Computed values

CoPd (space group P-6m2, No. 187), constrained to the CoFe lattice by r2SCAN+rVV10 → magnetic moment per atom 1.05 μB/atom; vs lab value: unstrained CoPd (Fm-3m): saturation moment per atom 1.16 μB (extrapolated to 0 K and infinite field, magnetic induction)
Gd2FeC4 (space group Ibam, No. 72) by PBE+U → magnetic moment per atom 2.00 μB/atom
VFeCl6, 2D form by HSE06 → magnetic moment per atom 0.38 μB/atom
Sc3V3Tl2C2 (space group P-4m2), -1% biaxial strain in the (110) plane by PBE → magnetic moment per atom 0.28 μB/atom
MnFe2Pt2Ni7 (space group Pmmm, No. 47) by PBEsol → magnetic moment per atom 1.22 μB/atom
Fe7PtPd6 (space group P4/mmm, No. 123) by PBEsol → magnetic moment per atom 1.65 μB/atom
2H-BaCoO3 (space group P63/mmc), +2% biaxial strain in the (0001) plane by PBE+rVV10L → magnetic moment per atom 0.20 μB/atom
Ru3Co5 (space group Pmm2, No. 25), constrained to the Fe3Co5 lattice by WC → magnetic moment per atom 0.78 μB/atom
chromium antimonate (space group Cmcm, No. 63) by HSE06 (remark: not the ground state) → magnetic moment per atom 0.50 μB/atom
CoMn3Te4 (space group P-3m1, No. 164) by LDA (remark: not the ground state) → magnetic moment per atom 1.46 μB/atom
SrInVO4 (space group I4mm, No. 107), at 7.5 gigapascals by r2SCAN (remark: doubtful: the cells may be in different spin or electronic states, so their differences needn't come from the stated change) → magnetic moment per atom 0.21 μB/atom
ScTaMnCo (space group P4mm) by PBE → magnetic moment per atom 0.05 μB/atom
gamma′-trinickel aluminide (space group Pm-3m, No. 221) by PBEsol → magnetic moment per atom 0.17 μB/atom; vs lab value: saturation moment per atom 0.0575 μB (L12)
stannite copper manganese tin selenide (space group I-42m, No. 121) by PBEsol → magnetic moment per atom 0.59 μB/atom
CFTSe (space group Fmm2, No. 42), (100) in-plane biaxial strain of -0.8% by PBE → magnetic moment per atom 0.00 μB/atom
Sr3VMnO8 (space group R3m), +3% biaxial strain in the (0001) plane by PBEsol+U → magnetic moment per atom 0.15 μB/atom
La2CoAlO6 (space group P4/mmm, No. 123) by rev-vdW-DF2 → magnetic moment per atom 0.05 μB/atom
TiCrN2 (space group P2/m, No. 10) by PBEsol → magnetic moment per atom 0.54 μB/atom
Mn8AgO13 (space group R-3, No. 148) by PBE+U → magnetic moment per atom 1.41 μB/atom
NaNi4F13 (space group I-4) by r2SCAN → magnetic moment per atom 0.00 μB/atom
VMn6SbO12 (space group C2/m, No. 12) by PBE+U → magnetic moment per atom 1.30 μB/atom
InCrBr3 (space group P21/c, No. 14), (001) in-plane biaxial strain of -0.5% by rev-vdW-DF2 → magnetic moment per atom 0.80 μB/atom
MnCo (space group P4/mmm, No. 123), constrained to the MnPd lattice by LAK (remark: doubtful: it relaxed to a cell whose proportions differ from the given one's by over 8%) → magnetic moment per atom 0.84 μB/atom
Fe2Pt3Co3 (space group P4mm, No. 99), (001) in-plane biaxial strain of +2.4% by LDA → magnetic moment per atom 1.42 μB/atom